Computed values

Q: What does HSE06 hybrid DFT give for indium-site magnesium in bixbyite In2O3 (space group Ia-3) (charge 0, spin 1/2, on the In site with 6 O at a mean 2.19 Å, about C2 symmetry, nucleus: In with 6 O at 2.12 to 2.24 Å, 4.45 Å from the atom with the most spin, mean of 2 alike) (remark: a lower, rearranged state exists)?
A: The NQCC of ¹¹⁵In is 141 MHz, the nuclear quadrupole coupling asymmetry η is 0.70 and the local spin population from Voronoi analysis is 0.000 electrons.

Task: estimate the HSE06 hybrid DFT result for a pair made of the indium vacancy and zinc-site aluminum in indium gallium zinc oxide (InGaZnO4) (space group P2/m) (Ga and Zn ordered in rows, charge -1, spin 1/2, on the In site with 6 O at a mean 2.19 Å, about Cs symmetry, nucleus: In with 6 O at 2.15 to 2.22 Å, 3.83 Å from the atom with the most spin).
Answer: NQCC of ¹¹⁵In 148 MHz, nuclear quadrupole coupling asymmetry η 0.75 and local spin population from Voronoi analysis 0.000 electrons

Q: What does PBEsol on HSE06 geometries give for aluminum-site indium in sapphire (Al2O3) (charge -1, spin 1/2, about C3 symmetry, nucleus: In with 6 O at 2.10 to 2.34 Å, part of the defect and with the most spin) (remark: this charge is never the stable one)?
A: The NQCC of ¹¹⁵In is 177 MHz and the local spin population from Voronoi analysis is 0.340 electrons.

Q: What does DD-PBE0 on HSE06 geometries give for a pair made of the oxygen vacancy and hafnium-site indium in monoclinic HfO2 (charge -2, spin 1/2, on the O site with 3 Hf at a mean 2.08 Å, about C1 symmetry, nucleus: In with 3 O at 2.17 to 2.36 Å, part of the defect, 3.06 Å from the atom with the most spin) (remark: the sign means little, as η is near 1)?
A: The NQCC of ¹¹⁵In is 228 MHz.